According to LDA, Sr2RuSnO6 (space group No. 87) has a volume of 12.3 Å³/atom. At the PET-OMat-S (machine-learned potential) level, Ru5Rh (space group No. 164) (-1.2% biaxial strain in the (0001) plane) shows a volume of 13.6 Å³/atom.